Crystal; Symmetry; Case; Method; Remark; Result
RbYSeTe; R3m; -; PBEsol; -; θD from the mean sound velocity 214.6 K
IBr3; #2; at 2 GPa; rVV10; without LO-TO splitting; highest phonon wavenumber at q = 0 (without LO–TO splitting) 207 cm⁻¹